Crystal, Space group, System, Functional, Remark, Result
wurtzite ZnO, P6₃mc, "interstitial magnesium diffusion, path: the lowest for long-range travel within one plane, charge +2", DFT (r2SCAN), a rival form or path lies close; not checked against measurements, "diffusion barrier at -1.5% volume change under isotropic (hydrostatic) strain 0.943 eV; diffusion barrier at +1.5% volume change under isotropic (hydrostatic) strain 0.887 eV; migration barrier E_m (ε_biaxial = -2%, (001) plane) 0.912 eV; migration barrier E_m (ε_biaxial = +2%, (001) plane) 0.898 eV; lowest migration barrier over all orientations with uniaxial stress along [100] giving -1% strain 0.896 eV; lowest migration barrier over all orientations with uniaxial stress along [100] giving +1% strain 0.895 eV"
zinc-blende GaP, F-43m, "interstitial silicon diffusion, path: the lowest for long-range travel, charge 0", DFT (r2SCAN), a rival form or path lies close; not checked against measurements, diffusion barrier at -1.5% volume change under isotropic (hydrostatic) strain 0.855 eV; diffusion barrier at +1.5% volume change under isotropic (hydrostatic) strain 0.947 eV; lowest migration barrier over all orientations with uniaxial stress along [110] giving -1% strain 0.942 eV; lowest migration barrier over all orientations with uniaxial stress along [110] giving +1% strain 0.975 eV
β-Ga₂O₃, C2/m, "vacancy-assisted diffusion of substitutional germanium on gallium sites, path: the lowest for long-range travel along one line, charge -2", DFT (r2SCAN), not checked against measurements, "diffusion barrier at -1.5% volume change under isotropic (hydrostatic) strain 2.820 eV; diffusion barrier at +1.5% volume change under isotropic (hydrostatic) strain 2.905 eV; migration barrier E_m (ε_biaxial = -2%, (001) plane) 2.871 eV; migration barrier E_m (ε_biaxial = +2%, (001) plane) 2.689 eV; migration energy at -1% strain under uniaxial stress along [100] 2.751 eV; migration energy at +1% strain under uniaxial stress along [100] 2.946 eV"
3C-SiC, F-43m, "O migration by the interstitial mechanism, path: the lowest for long-range travel, charge 0", DFT (r2SCAN), depends on the cell's size; not checked against measurements, diffusion barrier at -1.5% volume change under isotropic (hydrostatic) strain 2.854 eV; diffusion barrier at +1.5% volume change under isotropic (hydrostatic) strain 2.828 eV; minimum hopping barrier among orientations at ε_biaxial = -2% in the (001) plane 2.799 eV; minimum hopping barrier among orientations at ε_biaxial = +2% in the (001) plane 2.779 eV; lowest migration barrier over all orientations with uniaxial stress along [110] giving -1% strain 2.848 eV; lowest migration barrier over all orientations with uniaxial stress along [110] giving +1% strain 2.874 eV
beta-Si₃N₄, P6₃/m, "interstitial tin diffusion, path: the lowest for long-range travel along one line, charge 0", DFT (r2SCAN), not checked against measurements, "diffusion barrier at -1.5% volume change under isotropic (hydrostatic) strain 0.065 eV; diffusion barrier at +1.5% volume change under isotropic (hydrostatic) strain 0.082 eV; migration barrier E_m (ε_biaxial = -2%, (001) plane) 0.092 eV; migration barrier E_m (ε_biaxial = +2%, (001) plane) 0.057 eV; migration energy at -1% strain under uniaxial stress along [100] 0.096 eV; migration energy at +1% strain under uniaxial stress along [100] 0.084 eV"
c-BN, -, "vacancy-assisted diffusion of substitutional indium on boron sites, path: the lowest for long-range travel, charge -3", DFT (r2SCAN), a rival form or path lies close; not checked against measurements, diffusion barrier at -1.5% volume change under isotropic (hydrostatic) strain 3.440 eV; diffusion barrier at +1.5% volume change under isotropic (hydrostatic) strain 3.410 eV; minimum hopping barrier among orientations at ε_biaxial = +2% in the (001) plane 3.233 eV; lowest migration barrier over all orientations with uniaxial stress along [110] giving -1% strain 3.479 eV; lowest migration barrier over all orientations with uniaxial stress along [110] giving +1% strain 3.403 eV